Calculations on Cu on Ga's site in wurtzite GaN (space group P63mc) (charge 0, spin 1, about Cs symmetry) with PBEsol on HSE06 geometries yield a total spin population on the Cu atoms of 0.70 electrons, a total spin population on the Ga atoms of 0.06 electrons and a total spin population on the N atoms of 1.25 electrons.
Calculations on Cu_Si in zinc blende SiGe (space group F-43m) (atomically ordered alloy, nearly Cs-symmetric defect with q = 0 and S = 1/2) with r2SCAN on HSE06 geometries (remark: not the lowest state that a search found; not HSE06's ground state; probably depends on the cell's size; a mean over unlike nuclei or directions; sensitive to the k-mesh) yield a total spin population on the Cu atoms of 0.16 electrons, a total spin population on the Ge atoms of 0.53 electrons and a total spin population on the Si atoms of 0.31 electrons.
Calculations on Cu_Zn in wurtzite ZnO (spin-1/2 center with charge 0, near-Cs symmetry) with DD-PBE0 on HSE06 geometries (remark: its structure isn't quite that of the measured centre) yield a total spin population on the Cu atoms of 0.80 electrons, a total spin population on the O atoms of 0.19 electrons and a total spin population on the Zn atoms of 0.01 electrons.
With PBEsol on HSE06 geometries, we obtain for Cu_i in low quartz (SiO2) (defect charge +2, electron spin 1/2, point symmetry ~C1) a total spin population on the Cu atoms of 0.60 electrons, a total spin population on the O atoms of 0.40 electrons and a total spin population on the Si atoms of 0.00 electrons.
Calculations on Cu_Zr in m-ZrO2 (net charge +1, spin quantum number 1, approx. C1 local symmetry) with PBEsol on HSE06 geometries (remark: a lower, rearranged state exists) yield a total spin population on the Cu atoms of 0.05 electrons, a total spin population on the O atoms of 2.01 electrons and a total spin population on the Zr atoms of -0.06 electrons.
Calculations on Cu_i in monoclinic HfO2 (defect charge 0, electron spin 1/2, point symmetry ~C1) with HSE (remark: this charge is never the stable one) yield a total spin population on the Cu atoms of 0.26 electrons, a total spin population on the Hf atoms of 0.38 electrons and a total spin population on the O atoms of 0.35 electrons.